First-principles data

Within r2SCAN, tungsten incorporated on the niobium sublattice in NbAu3Se3S (R3m, No. 160) (on 1 of 4 sublattice sites) is found to have a net magnetic moment of the simulation cell (spin only) of 0.926 Bohr magnetons and a maximum spin magnetic moment on a single atom of 0.459 Bohr magnetons. Within PBEsol, the LiAg2Cl2Br(11-20) surface (P3m1, No. 156) (7.7 Å thick) is found to have an electron affinity of 4.1 eV.